First-principles data

MgZn2Se2Te in Imm2 by r²SCAN -> lowest optical phonon at the zone centre (negative if imaginary) 57.93 cm⁻¹, mean lattice thermal conductivity at 300 K 10.05 W/(m K), mean lattice thermal conductivity at 300 K with a single isotope of each element 10.50 W/(m K)
trigonal CaMg2P2 in #164 by PBEsol -> lowest optical phonon at the zone centre (negative if imaginary) 162.8 cm⁻¹, mean electronic relative permittivity 8.221, long-wavelength refractive index (mean over directions) 2.867, birefringence (extraordinary less ordinary index) 0.066